We ran ωB97M-V//r2SCAN+rVV10 on the reaction Mo(CO)6 → Mo(CO)5* + CO on a-SiO₂ with a Si-CH₃ coverage of 4.1 nm⁻² (1.45 nm² surface unit cell) (remark: not checked against measurements; may include the release of crowding strain; one patch of a glass that a learned potential made; the slab may have a lower form) and found that its reaction energy with the products still adsorbed, referenced to the separated reactants is 0.31 eV, its reaction energy including product desorption, relative to the separated reactants is 0.51 eV and its energy cost of desorbing the volatile by-product is 0.20 eV.